We ran r2SCAN+U on Ti2VO5 (Cc) and found that its bulk elastic modulus is 187 GPa.
We ran derived from HSE06, and from the study of doping limits (r2SCAN, against HSE06's band edges) on triclinic Sr5Mo2N7 (P-1) and found that its doping-limit window width is 2.51 eV.